AlLaSi in P-6m2 by PET-OMAD-S (machine-learned potential) -> heat of formation -0.58 eV per atom
ordered Mg$_{0.25}$Zn$_{0.75}$Se in Cm by PBEsol -> heat of formation -0.79 eV per atom
MgNa$_5$ in P-62m by PET-OMAD-S (machine-learned potential) -> heat of formation 0.06 eV per atom
Ti2PtAl in P3m1 by r²SCAN+SOC -> heat of formation -0.46 eV per atom